At the PBEsol level, TiCu3 (Pm-3m) shows a net magnetic moment μ of 0.22 μ_B/atom.

At the rev-vdW-DF2 level, a 2D sheet of MnBr2 (P6_3mc) (layer count 2) shows a net magnetic moment μ of 1.67 μ_B/atom.

At the LDA level, the LaCr2P2 (101) surface (I4/mmm) (7.1 Å slab) (remark: doubtful) shows a net magnetic moment μ of 0.48 μ_B/atom.

At the PBEsol+SOC level, stannite Cu2FeSnS4 (remark: not the ground state) shows a net magnetic moment μ of 0.47 μ_B/atom.

At the HLE17 level, the TaV2N (001) surface (C2/m) (8.4 Å slab) (remark: doubtful) shows a net magnetic moment μ of 0.50 μ_B/atom.

According to LDA, the UBiTe (100) surface (P4/nmm) (10.9 Å slab) has a net magnetic moment μ of 0.86 μ_B/atom.

At the r2SCAN+rVV10 level, the Cs2NiCl5 (100) surface (I4mm) (18.0 Å slab) shows a net magnetic moment μ of 0.12 μ_B/atom.

At the r2SCAN level, the CoCuAl (100) surface (P2_1/m) (11.5 Å slab) shows a net magnetic moment μ of 0.56 μ_B/atom.

At the PBEsol level, Fe6IrPtAl8 (I4/mmm) shows a net magnetic moment μ of 0.19 μ_B/atom.

At the PBEsol level, the UFeAs2 (100) surface (P4/nmm) (3.9 Å slab) (remark: doubtful) shows a net magnetic moment μ of 0.14 μ_B/atom.

According to PBEsol, the TiVAl2 (110) surface (P4/mmm) (5.8 Å slab) has a net magnetic moment μ of 0.11 μ_B/atom.

According to HSE06, the Co3Si (100) surface (I4/mmm) (3.5 Å slab) has a net magnetic moment μ of 1.25 μ_B/atom.

At the PBEsol level, the WMo2Cr (110) surface (F-43m) (4.3 Å slab) shows a net magnetic moment μ of 0.00 μ_B/atom.

At the r2SCAN+rVV10 level, MnPtNi4 (P2/m) shows a net magnetic moment μ of 1.16 μ_B/atom.

According to PBEsol, Mg3HfMn2N6 (C2/m) (remark: not the ground state) has a net magnetic moment μ of 0.50 μ_B/atom.

According to PBEsol, the Nb5Fe (100) surface (Cmmm) (6.8 Å slab) has a net magnetic moment μ of 0.19 μ_B/atom.